Simulation summary

additional S atom in a-Ti37Al27C36, mean of the per-cell values | r²SCAN on a learned potential's geometries (remark: a learned potential made the glass; too high, as those sites weren't relaxed in DFT) | median relative energy of the remaining sites above the ground-state site: 2.85 eV